First-principles data

compound; space group; system; method; result
Co2GaLi3O6; P-3m1, No. 164; -; r²SCAN+U; "density 5.12 g/cm³; energy above competing phases 19 meV/atom"
O2Sc2Se; P-3m1, No. 164; temperature: 300; HSE06; lattice thermal conductivity along c at 300 K by the Boltzmann equation in HSE06 10.26 W/(m K)
NiTe2V; Pmna, No. 53; -; r²SCAN+rVV10; volume 21.9 Å³/atom
Mo8NbW2; C2/m, No. 12; -; Meep, on r²SCAN; "contrast of the mask's dense lines 89.9 %; mask's difference in best focus between two pitches 13.4 nm"
N6Sc5Ti; C2/m, No. 12; -; r2SCAN; volume 11.0 Å³/atom
CdMg14O16Zn; P4/mmm, No. 123; (100) surface; r2SCAN; surface energy 0.92 J/m2
KGdS2; R-3m; -; r²SCAN+rVV10; "shear modulus 31 GPa; Young's modulus 76 GPa"
Al2BiP; I-42d, No. 122; -; strained cells' stresses (r²SCAN+rVV10); longitudinal modulus, as AMSET was given it 116 GPa
Cu2PtSc3; P-3m1, No. 164; gap: HSE06, wavelength: 248, period: 100, width: 30, height: 150; PBEsol, with independent particles; "film's refractive index n at 248 nm 2.45; film's extinction coefficient k at 248 nm 2.32"
Cd2HgMgTe4; I-42m, No. 121; (110) surface; r²SCAN+rVV10; surface energy 0.36 J/m2
chalcopyrite-type CuN2P; -; element: N, hole: whole; r²SCAN, with a whole hole; "first inflection of the N K edge with a whole hole 401.4 eV; first peak of the N K edge with a whole hole 402.2 eV; cross-section at the first peak of the N K edge with a whole hole 2.520 Mb; tallest peak of the N K edge with a whole hole 402.2 eV"
Y6TeO12; R-3; -; DD-r²SCANH with spin-orbit coupling; excess of the least direct gap over the band gap by DD-r2SCANH 0.15 eV
Sc5Sb4Se; Immm; -; Eliashberg theory (on r²SCAN's linear response, with PBEsol's spin-orbit correction); "Sommerfeld coefficient γ in r2SCAN, with any correction for spin-orbit coupling 7.78 mJ/(mol K²); superconducting temperature by anisotropic Eliashberg theory in r2SCAN, with any correction for spin-orbit coupling 0.0 K; electron-phonon coupling λ 0.19; superconducting temperature by isotropic Eliashberg theory in r2SCAN, with any correction for spin-orbit coupling 0.0 K; product of λ and the phonons' mean square energy in r2SCAN, with any correction for spin-orbit coupling 83 meV²; logarithmic mean energy of the phonons that couple 18.2 meV"
Hf2Te3; R-3; -; G0W0 from r²SCAN; "narrowing of the bands at the Fermi level by G0W0 from r2SCAN 2 %; occupied bandwidth by G0W0 from r2SCAN 6.85 eV; quasiparticle weight Z at the Fermi level by G0W0 from r2SCAN 0.68"
Ca2GaZn7; Amm2, No. 38; -; r2SCAN; energy of formation -0.29 eV/atom
CuIn3Sb2Te2; P-4m2, No. 115; -; HSE06+D3; volume 31.2 Å³/atom
As4GeIn2Zn; I-42m, No. 121; -; Boltzmann equation in r²SCAN+rVV10; "share of the lattice thermal conductivity that is tunnelling between modes at 300 K by the Boltzmann equation in r2SCAN 0.82 %; ratio of the best direction's lattice thermal conductivity to the worst's at 300 K by the Boltzmann equation in r2SCAN 1.03; lattice thermal conductivity in its worst direction at 300 K by the Boltzmann equation in r2SCAN 13.09 W/(m K); mean width of the phonons, as a share of their frequency, at 300 K by the Boltzmann equation in r2SCAN 1.07 %; mean lattice thermal conductivity at 300 K by the Boltzmann equation in r2SCAN 13.35 W/(m K); mean lattice thermal conductivity in r2SCAN with dispersion forces at 300 K in grains of 20 nm 2.62 W/(m K)"
orthorhombic zinc germanium nitride; -; -; r²SCAN+D4; energy of formation -0.38 eV/atom
PbHo3Te2; Immm; -; Meep, on r²SCAN+rVV10; "wire grid's extinction ratio at 365 nm 21.5 dB; wire grid's transmittance at 365 nm 67 %"
GeO8P2Zn; C2/m, No. 12; -; BSE on r²SCAN; "linear dichroism of the P K edge 0.87 Mb; depth of the P K edge's first peak under the conduction band by the Bethe-Salpeter equation -1.4 eV"
LiSc3Rh4; R-3m; -; r2SCAN; "product of λ and the phonons' mean square energy in r2SCAN, with any correction for spin-orbit coupling 65 meV²; logarithmic mean energy of the phonons that couple in r2SCAN, with any correction for spin-orbit coupling 17.4 meV; depairing current density without defects 0.00 MA/cm²"
ordered GaSb0.25P0.75; Amm2, No. 38; -; DD-r²SCANH with spin-orbit coupling; excess of the least direct gap over the band gap by DD-r2SCANH 0.00 eV
Sb3Te6Y; P2_1/m, No. 11; -; r²SCAN+rVV10 with the gap of HSE06, with independent particles; "highest principal long-wave refractive index 4.38; energy of the single oscillator that stands for its dispersion 2.2 eV"
GeNiTm; Pnma, No. 62; -; r2SCAN; volume 16.9 Å³/atom
AlAsSeZn; R3m, No. 160; -; G0W0 with spin-orbit coupling; theoretical band gap 2.66 eV
O5Sc2Ti; Cmc2_1, No. 36; -; r2SCAN; volume 12.5 Å³/atom
Rb2AgNbSe4; Fddd; -; r²SCAN, without spin-orbit coupling, over all directions; mean electron mass 2.88 m_e
Te5V; Cmcm, No. 63; -; r²SCAN+rVV10; volume 31.6 Å³/atom
orthorhombic perovskite scandium aluminate; -; -; PBE0; energy of formation -3.44 eV/atom
Pd6S; P21/c; -; r2SCAN; volume 15.2 Å³/atom
MgCoF6; R-3; -; r²SCAN+U; energy of formation -2.53 eV/atom
inverse spinel magnesium indium oxide; Imma, No. 74; -; HSE06; "theoretical least direct gap 3.01 eV; theoretical band gap with spin-orbit coupling 3.01 eV"